rhombohedral Y6MoO12 (R-3, #148)
functional: PBEsol
bulk elastic modulus: 154 GPa

Ba2CuNiGe6 (Amm2)
functional: SG4
electronic density of states near the Fermi level (within about 0.2 eV): 0.326 states/eV per atom

monoclinic PbZn3TeS3 (Pm, #6)
functional: PBEsol
volume: 23.7 Å3/atom

tetragonal CsRbMgSe2 (I-4m2, #119)
functional: r2SCAN
median of the energy distribution of optical transitions: 5.167 eV

Ba2CuAuO4 (P4/mmm), -3% biaxial strain in the (100) plane, other dimensions held
functional: PBEsol
wavenumber of the lowest-lying optical phonon at the Brillouin zone centre (negative if imaginary): 68.02 1/cm

rhombohedral B4PAsSb2 (R3m, #160)
functional: HSE06
wavenumber of the lowest-lying optical phonon at the Brillouin zone centre (negative if imaginary): 84.12 1/cm

rhombohedral CaB2ZrO6 (R-3c, #167)
functional: PBEsol
remark: without LO-TO splitting
highest phonon wavenumber at q = 0 (without LO–TO splitting): 1229 1/cm

Hf3Ru6In2Ga (Immm)
functional: MACE-MPA-0 (machine-learned potential)
polycrystalline transverse sound velocity: 2.806 km/s
Debye temperature Θ_D from the average sound velocity: 366.9 K